Calculated properties

SiCl3* → SiCl2* + Cl* over Ni-terminated δ-Ni2Si(100) (axes b < a < c) in the presence of 13.4 Si per nm², slab cell with a surface area of 1.05 nm²
functional: harmonic transition-state theory on r²SCAN+rVV10//rev-vdW-DF2
remark: the same calculation in rev-vdW-DF2 missed its lab check on clean surfaces' barriers; the surface itself rearranges; the barrier may be too high, as the path starts above the reactants' lowest state; the saddle has no imaginary mode on a rigid slab
log10 kf(200 °C) in s⁻¹: 4.6
log10 kf(300 °C) in s⁻¹: 6.0
log10 kf(400 °C) in s⁻¹: 6.9

breakdown of Hf(HF)NF2 already adsorbed on Hf/N-terminated HfN(100) into HfNF2* and HF*
functional: harmonic transition-state theory on RPBE//rev-vdW-DF2
remark: a reactant or product has no intact minimum
log10 kf(200 °C) in s⁻¹: 8.3
log10 kf(300 °C) in s⁻¹: 9.1
log10 kf(400 °C) in s⁻¹: 9.7